Computed values

With r²SCAN, we obtain for an O atom (bonded to 3 Ga; 2.76 Å from the defect) at an O vacancy holding one H (charge -1; as H on metal; the missing O was bonded to 1 In, 1 Ga and 2 Zn; nearest metals Zn at 1.9 Å, Ga at 1.9 Å, In at 2.3 Å, Zn at 2.4 Å and Ga at 3.5 Å) in amorphous InGaZnO4 of low density (5.53 g/cm³) (remark: such values missed their lab check; a learned potential made the glass; it may ionize in a larger cell; metals trap two of the electrons, and in HSE06 such forms are almost never as stable as charge +1) a ¹⁷O quadrupolar coupling constant C_Q of 5.42 MHz and a quadrupolar asymmetry of 0.42.

Calculations on the gas-phase dissociative ionization e⁻ + SnMe2(SiH3) → SnMe2 + SiH3⁺ + 2 e⁻ with r2SCAN-D4//ωB97X-D3(BJ) (remark: not checked against measurements) yield a thermochemical onset at 0 K of 9.99 eV.

Calculations on Cl on O's site in monoclinic ZrO2 in P21/c (charge -1, on the O site with 3 Zr at 2.05 to 2.16 Å) with r²SCAN yield a Bader charge of one O atom 3.3 Å from the defect center of -1.31 e, a Bader charge of one Zr atom 3.3 Å from the defect center of 2.65 e, a Bader charge of one Zr atom 3.5 Å from the defect center of 2.61 e, a Bader charge of one Zr atom 4.0 Å from the defect center of 2.63 e, a Bader charge of one O atom 4.4 Å from the defect center of -1.34 e and a Bader charge of one Zr atom 4.6 Å from the defect center of 2.63 e.

With scalar-relativistic LDA, we obtain for a two-atom system of uncharged Si and Ti in free space (most stable electronic state found, E = 0 for the dissociated atoms) (remark: not checked against measurements) a pair interaction energy at an interatomic distance of 0.15 Å of 10686.1 eV, a pair interaction energy at an interatomic distance of 0.2 Å of 6109.7 eV, a pair interaction energy at an interatomic distance of 0.25 Å of 3867.1 eV, a pair interaction energy at an interatomic distance of 0.3 Å of 2650.5 eV, a pair interaction energy at an interatomic distance of 0.35 Å of 1817.9 eV and a pair interaction energy at an interatomic distance of 0.4 Å of 1271.6 eV.